DFT results

[PBEsol] Mg2S3O in No. 4: one-third of the trace of the high-frequency dielectric tensor = 6.052, long-wavelength index of refraction (isotropic average) = 2.460
[LDA] Zn3Ba2 in No. 166: cell volume per atom = 30.0 Å³/atom
[r2SCAN] BeZn3S4 in I-42m: crystal density = 3.814 g/cm3, avg. NN distance r_NN = 2.204 Å, cell parameter a = 5.262 Å, cell parameter along the c axis = 10.48 Å, mean bond length at the S site for 4-fold coordination = 2.279 Å
[WC] SnMnCo2 in No. 225: calculated band gap = 0.00 eV